When the (112̄0) surface plane of rhombohedral MgLuAlO₄ (R3m) (6.7 Å thick) is calculated with BEEF-vdW, the ionization energy is 5.85 eV.

When a sheet of GaAlSe3 (Cmc21) (2 layers) is calculated with TASK, the ionization energy is 6.47 eV.

When the point defect Vac(S)× (next to 2 Mn and 1 Ti) in a sheet of TiMn₂S₆ (27-site supercell) is calculated with DFT (r2SCAN) (remark: doubtful), the ionization energy is 5.46 eV.

When the (1 0 0) surface plane of monoclinic aluminium sulfide (C2/m) (7.4 Å thick) is calculated with TM, the ionization energy is 6.25 eV.